Q: What does r2SCAN give for AgMoBr6 in R-3, no. 148?
A: The magnetic ordering (Curie) temperature is 368 K, the MFA critical temperature Tc is 435 K, the Curie–Weiss θ is 435 K, the spin wave stiffness parameter Dsw is 2260 meV Å² and the micromagnetic exchange stiffness is 4.2 pJ/m.